Simulation summary

gaseous HCNH (name: iminomethyl radical) was studied in ωB97M-V without VV10//ωB97X-D3(BJ), where its dipole moment equals 0.46 D.

Within ωB97M-V without VV10//ωB97X-D3(BJ), gaseous CuCl(SMe2) (name: chloro(dimethyl sulfide)copper) is found to have a dipole moment of 8.54 D.

gaseous CoMe(CO)2 (name: dicarbonyl(methyl)cobalt) was studied in ωB97M-V without VV10//ωB97X-D3(BJ), where its dipole moment equals 2.07 D.

Within scalar-relativistic r2SCAN, the isolated neutral S–Pd diatomic system (lowest-energy state found, μ > 0 for Pd(δ+) polarity) is found to have an electric dipole moment at an internuclear distance of 0.25 Å of -1.46 D, an electric dipole moment at an internuclear distance of 0.3 Å of -0.82 D, an electric dipole moment at an internuclear distance of 0.35 Å of -1.28 D, an electric dipole moment at an internuclear distance of 0.4 Å of -1.17 D, an electric dipole moment at an internuclear distance of 0.45 Å of -0.88 D and an electric dipole moment at an internuclear distance of 0.5 Å of -0.46 D.

Within PBE0-D3(BJ), gaseous FeCpH(CO)2 is found to have a dipole moment of 2.95 D, a highest occupied molecular orbital eigenvalue, ε_HOMO of -6.85 eV, a theoretical HOMO–LUMO gap of 6.28 eV, a zero-point vibrational energy of 292.3 kJ mol⁻¹, a standard molar entropy S°_m(298 K) of 390 J/(mol K) and a harmonic wavenumber of the most intense infrared absorption of 2084 cm⁻¹.

Within PBE0-D3(BJ), gaseous ScCp2(NCO) is found to have a dipole moment of 4.70 D, a highest occupied molecular orbital eigenvalue, ε_HOMO of -6.58 eV, a theoretical HOMO–LUMO gap of 4.80 eV, a zero-point vibrational energy of 477.7 kJ mol⁻¹, a standard molar entropy S°_m(298 K) of 480 J/(mol K) and a harmonic wavenumber of the most intense infrared absorption of 2325 cm⁻¹.

Within PBE0-D3(BJ), gaseous SnF4(CO) is found to have a dipole moment of 2.84 D, a highest occupied molecular orbital eigenvalue, ε_HOMO of -11.68 eV, a theoretical HOMO–LUMO gap of 8.76 eV, a zero-point vibrational energy of 39.2 kJ mol⁻¹, a standard molar entropy S°_m(298 K) of 401 J/(mol K) and a harmonic wavenumber of the most intense infrared absorption of 670 cm⁻¹.

an isolated pair of neutral Ar and Ge atoms (lowest electronic state found, positive if the Ge end is positive) was studied in scalar-relativistic r2SCAN, where its electric dipole moment at an internuclear distance of 0.5 Å equals 0.86 D, its electric dipole moment at an internuclear distance of 0.6 Å equals -2.66 D, its electric dipole moment at an internuclear distance of 0.7 Å equals -3.12 D, its electric dipole moment at an internuclear distance of 0.8 Å equals -3.40 D, its electric dipole moment at an internuclear distance of 0.9 Å equals -3.73 D and its electric dipole moment at an internuclear distance of 1 Å equals -4.09 D.

the isolated neutral Fe–Ge diatomic system (lowest-energy state found, μ > 0 for Ge(δ+) polarity) was studied in scalar-relativistic r2SCAN, where its electric dipole moment at an internuclear distance of 0.6 Å equals 0.22 D, its electric dipole moment at an internuclear distance of 0.7 Å equals 0.76 D, its electric dipole moment at an internuclear distance of 0.8 Å equals 0.11 D, its electric dipole moment at an internuclear distance of 0.9 Å equals 0.34 D, its electric dipole moment at an internuclear distance of 1 Å equals -0.46 D and its electric dipole moment at an internuclear distance of 1.1 Å equals -0.01 D.

gaseous W(OSiCl(OSiH3)2)Cl4 was studied in ωB97X-D3(BJ), where its dipole moment equals 2.33 D.

Within PBE0-D3(BJ), gaseous Pd(thd)2 (thd: 2,2,6,6-tetramethyl-3,5-heptanedionato) is found to have a dipole moment of 0.00 D, a highest occupied molecular orbital eigenvalue, ε_HOMO of -6.15 eV, a theoretical HOMO–LUMO gap of 5.00 eV, a zero-point vibrational energy of 1488.0 kJ mol⁻¹, a standard molar entropy S°_m(298 K) of 801 J/(mol K) and a harmonic wavenumber of the most intense infrared absorption of 1622 cm⁻¹.

gaseous Ir(thd)(C2H4)2 (thd: 2,2,6,6-tetramethyl-3,5-heptanedionato) was studied in PBE0-D3(BJ), where its dipole moment equals 2.69 D, its highest occupied molecular orbital eigenvalue, ε_HOMO equals -5.70 eV, its theoretical HOMO–LUMO gap equals 4.30 eV, its zero-point vibrational energy equals 1032.3 kJ mol⁻¹, its standard molar entropy S°_m(298 K) equals 622 J/(mol K) and its harmonic wavenumber of the most intense infrared absorption equals 1575 cm⁻¹.